At the hybrid DFT (HSE06) level, an Al2AsGa2Sb3(010) slab in Cm (d_slab = 10.7 Å) shows a calculated band gap Eg of 1.11 eV.

At the DFT-LDA level, a neutral P vacancy (V_P) (site 1 of 4) in Al2InP3 in R3 (calculated in a cell of 48 atoms) shows a total spin moment per cell of 1 μB and a highest spin moment of any atom of 0.209 μB.